DFT results

[PBE0-D3(BJ)//ωB97X-D3(BJ)] product complex for the gas-phase abstraction reaction RuOF4 + SiCl3 → RuOF3 + SiCl3F, calculated as a doublet (remark: not checked against measurements): ΔH_298 with respect to the isolated reactants = -369.6 kJ mol⁻¹
[PW6B95-D3(BJ)//ωB97X-D3(BJ)] an intermediate of the gas-phase ligand exchange Al(C2H5)3 + AlH3 → AlH(C2H5)2 + AlH2(C2H5), singlet, with both the old and the new bonds (remark: not checked against measurements): ΔH_298 with respect to the isolated reactants = -129.3 kJ mol⁻¹
[PW6B95-D3(BJ)//ωB97X-D3(BJ)] gas-phase encounter complex of SiCl(CH3)3 and Si(O)(OSiH3)3 leading to SiCl(CH2)(CH3)2 and Si(OH)(OSiH3)3, doublet; second reactant: a molecular model of a non-bridging oxygen, which is an Si-O radical; surface modeled: silica (remark: not checked against measurements): ΔH_298 with respect to the isolated reactants = -33.4 kJ mol⁻¹
[PBE0-D3(BJ)//ωB97X-D3(BJ)] reactant complex of the gas-phase abstraction Si(CH3)3(N(CH3)2) + OH → Si(CH2)(CH3)2(N(CH3)2) + H2O, calculated as a doublet (remark: not checked against measurements): ΔH_298 with respect to the isolated reactants = -40.0 kJ mol⁻¹
[PBE0-D3(BJ)//ωB97X-D3(BJ)] the reactant complex of the gas-phase abstraction Al(CH3)3 + H → Al(CH2)(CH3)2 + H2, doublet (remark: not checked against measurements): ΔH_298 with respect to the isolated reactants = -32.2 kJ mol⁻¹
[PBE0-D3(BJ)//ωB97X-D3(BJ)] the reactant complex of the gas-phase oxidative addition Rh(acac) + N2H4 → Rh(acac)(NH2)2, triplet; acac: acetylacetonate (remark: not checked against measurements; a ground state's spin is unsure): ΔH_298 with respect to the isolated reactants = -122.6 kJ mol⁻¹
[PBE0-D3(BJ)//ωB97X-D3(BJ)] the product complex of the gas-phase silylation SiH3N(CH3)2 + SiH2Cl2 → SiH3SiHCl2 + HN(CH3)2, singlet (remark: not checked against measurements): ΔH_298 with respect to the isolated reactants = 4.6 kJ mol⁻¹
[r2SCAN-D4//ωB97X-D3(BJ)] an intermediate of the gas-phase ligand exchange MoF6 + BCl3 → MoClF5 + BCl2F, singlet, with both the old and the new bonds (remark: not checked against measurements): ΔH_298 with respect to the isolated reactants = 37.9 kJ mol⁻¹